First-principles data

4H hexagonal silver by PBEsol + Boltzmann transport with electron-phonon scattering => phonon-limited resistivity at 295 K (along a) 1.83 μΩ cm, phonon-limited resistivity at 295 K (along c) 1.74 μΩ cm, phonon-limited resistivity at 295 K (from the conductivity's mean over directions) 1.80 μΩ cm, electron mean free path at 295 K, as ρλ over the phonon-limited resistivity 47.4 nm
single Ru adatom at a type-A step edge (square microfacet) of Ru(0001) with every third edge atom replaced by Ge by r²SCAN+rVV10 (remark: this method missed its lab check on barriers; functionals disagree on its spin; the slab's magnetism may be an artefact; the added element's arrangement is assumed) => hopping barrier along the step's foot 1.312 eV, Ehrlich-Schwoebel barrier by a hop (descent saddle less terrace saddle) 0.577 eV, Ehrlich-Schwoebel barrier by exchange (descent saddle less terrace saddle) 0.094 eV
gas-phase insertion Pt(MeCp)(CH3)3 + SiH2 → Pt(SiH2CH3)(MeCp)(CH3)2 by ωB97M-V//ωB97X-D3(BJ) => Eckart tunneling factor at the highest transition state (100 °C) 1, Eckart tunneling factor at the highest transition state (200 °C) 1, Eckart tunneling factor at the highest transition state (300 °C) 1, Eckart tunneling factor at the highest transition state (400 °C) 1
La3Tl5 [Cmcm], r2SCAN structure, axes b < a < c by HSE06 + Boltzmann transport with a constant relaxation time (remark: the same calculation in r2SCAN missed its lab check on Hall coefficients for a constant mean free path) => ordinary weak-field Hall coefficient at 295 K (negative if electron-like) (field along a) -3.37 ×10⁻¹⁰ m³/C, ordinary weak-field Hall coefficient at 295 K (negative if electron-like) (field along b) -6.46 ×10⁻¹⁰ m³/C, ordinary weak-field Hall coefficient at 295 K (negative if electron-like) (field along c) -8.23 ×10⁻¹⁰ m³/C, ordinary weak-field Hall coefficient at 295 K (negative if electron-like) (averaged over directions) -6.02 ×10⁻¹⁰ m³/C
acetylacetone (enol) adsorbed on bare α-Al2O3(0001), coverage 0.73 per nm², intact by RPA@PBEsol//r²SCAN+rVV10 (remark: at best metastable, as a reacted form is lower in r2SCAN+rVV10) => adsorption energy (negative if bound) -1.75 eV
elementary step CH₃CH* → CH₃* + CH* on CoAl(110) with mixed Al/Co termination by optB88-vdW//rev-vdW-DF2 (remark: not checked against measurements) => reaction energy (each species adsorbed separately) -0.18 eV
beta-silicon nitride [No. 176], complex formed by a nitrogen vacancy and antisite silicon on the nitrogen sublattice, charge +1, C1 symmetry by DFT-r2SCAN => bond length Si-N (at the defect) 1.951 Å, net spin moment 1 μB
Si(100)-(2×1), with one OH and one H on each dimer, and every OH on the same side of the row, then modified (OH replaced by Cl: 2.5 per nm²), recoil ejection of Cl from the surface, kick along the outward normal to the Cl atom, which has 1 Cl-Si bond to the surface and lies 0.16 Å below the highest atom, 1.18 nm² cell at 0 K by PBEsol on r²SCAN geometries (remark: the same calculation in r2SCAN missed its lab check on differences between elements' cohesive energies) => frozen-atom removal energy (to take neutral Cl far away with every atom frozen) 4.38 eV
glassy SiO₂, one Xe atom, at one cell's bottleneck, in a ring of 7 Si and 7 O atoms, centred 2.07 Å from the nearest atom of the undisturbed glass, closest contact Xe to O 2.79 Å by r²SCAN+rVV10 (remark: a learned potential made the glass) => length of the hop over the barrier 4.6 Å, largest net move of an atom of the glass in the hop over the barrier 0.8 Å, barrier of that single hop from its shallower side (at coarser settings) 1.91 eV, barrier of that single hop from its deeper side (at coarser settings) 2.25 eV
reaction chain-C6* → CCCCC* + C* on Ru/Si-terminated CsCl-type RuSi(110), chain-C6: a chain of bare carbon atoms by r²SCAN+rVV10//rev-vdW-DF2 (remark: the same calculation in rev-vdW-DF2 missed its lab check; the surface itself rearranges; a much lower path may exist) => activation barrier from the adsorbed reactant 2.15 eV
Mo(110) with one threefold-site O atom per two top-layer Mo atoms (2×1 periodicity), surface Mo atom (bonded to O and 10 Mo, and to C and Ru of the adsorbate; 1.2 Å below the adsorbate-free surface's top heavy atom; one of 2 alike) beside reacted tricarbonyl(1,3-cyclohexadiene)ruthenium (split into C8H8O2Ru (on Mo and O) and CO (on Mo)), coverage 0.89 per nm² by r²SCAN+rVV10 (remark: other products may be lower) => bond length Mo-O 2.16 Å, shortest bond length Mo-Mo 2.60 Å, longest bond length Mo-Mo 3.16 Å, bond length Mo-C (to the adsorbate) 2.14 Å, bond length Mo-Ru (to the adsorbate) 2.65 Å
amorphous In-Ga oxide (In:Ga = 3:1), O atom (bonded to 2 In and 1 Ga; 2.96 Å from the defect) at an O vacancy holding one H (charge +1; as H on metal; the missing O was bonded to 2 In and 1 Ga; nearest metals Ga at 1.8 Å, In at 2.6 Å, In at 2.6 Å, Ga at 2.9 Å and In at 3.6 Å) by LAK on r²SCAN geometries (remark: such values missed their lab check; a learned potential made the glass) => quadrupole coupling C_Q of ¹⁷O 3.47 MHz
YNiGa₄ [No. 63], r2SCAN structure, axes a < c < b by LAK => ballistic conductance per area (across the (001) plane) 0.519 ×10¹⁵ S/m², ballistic conductance per area (across the (100) plane) 0.544 ×10¹⁵ S/m², ballistic conductance per area (across the (010) plane) 0.352 ×10¹⁵ S/m², ballistic conductance per area (across the (110) plane) 0.531 ×10¹⁵ S/m², ballistic conductance per area (across the (101) plane) 0.530 ×10¹⁵ S/m², ballistic conductance per area (across the (011) plane) 0.491 ×10¹⁵ S/m²
Si-doped t-HfO₂ (P42/nmc) with 6.25% cation substitution and 3.12% of O sites vacant, the vacancies left uncompensated, stress-free, one quasi-random Hf30Si2O62 cell by DFT-HSE06 (remark: not checked against measurements; the tetragonal cell is distorted, and is tetragonal only on average; the cell is held, and may deform if free) => mean optical permittivity 4.68
borophosphosilicate glass with a 3:2:14 molar ratio of boron to phosphorus to silicon (model composition Si₂₈B₆P₄O₇₅), reaction P=O + HF → P(F)-OH of one molecule with one P=O bond, at the bond with the lowest transition state found by r²SCAN+rVV10 (remark: barely checked against measurements; the glass is a bond-switching model; probably about 0.2 eV too low, to judge by coupled cluster on molecules) => activation barrier (from the molecule's lowest state beside the bond) 0.53 eV
Al₅W [No. 182], antisite tungsten on the aluminum sublattice, site of multiplicity 6 and symmetry .2. by PBEsol + dilute-defect thermodynamics (remark: not checked against measurements) => effective (Arrhenius) formation energy at 300 °C (stoichiometric crystal) 1.93 eV, effective (Arrhenius) formation energy at 300 °C (0.2 at.% excess Al) 3.40 eV, effective (Arrhenius) formation energy at 300 °C (0.2 at.% excess W) 0.39 eV